In the lab, unstrained Sn (α, Fd-3m) shows a band gap of 0.0 eV (300 K). At the HSE06 level, gray tin (Sn) (+4.5% shear deformation between [110] and [001]) shows a theoretical electronic band gap of 0.00 eV. At the PBEsol+D3(BJ) level, rhombohedral BaSr<sub>2</sub>In<sub>3</sub>Sn<sub>3</sub>H<sub>3</sub> in R3, No. 146 shows a theoretical electronic band gap of 0.47 eV. According to HSE06, MgPt3 in Fmmm has a theoretical electronic band gap of 0.00 eV. According to HSE06, tetragonal Ba<sub>2</sub>MnZn<sub>2</sub>As<sub>2</sub>O<sub>2</sub> in I4/mmm, No. 139 (biaxially strained by -1% in the (001) plane) has a theoretical electronic band gap of 0.00 eV.